* orthorhombic LiO3 (lithium ozonide) (space group Imm2), (010)-oriented surface, 12.4 Å thin film: optB88-vdW near-Fermi-level density of states (DOS, window half-width ≈ 0.2 eV) 0.199 states/eV per atom